Simulation summary

When tetragonal LaScAs in P4/nmm, tetragonal is calculated with LAK, the cell volume per atom is 25.9 Å3/atom. We ran rev-vdW-DF2 on rhombohedral PtN2O2 in R-3m, rhombohedral and found that its single-crystal elastic constant C13 is 10.62 GPa, its single-crystal elastic constant C33 is 23.95 GPa, its single-crystal elastic constant C44 is 1.82 GPa and its Poisson's ratio ν_H in the Hill approximation is 0.287. When tetragonal CsKSe in P4/nmm, tetragonal is calculated with MVS, the hole conductivity effective mass (directional harmonic mean) is 1.894 m₀. When tetragonal ZrPdAg in I4mm, tetragonal is calculated with mBEEF, the enthalpy of formation is -0.55 eV/atom.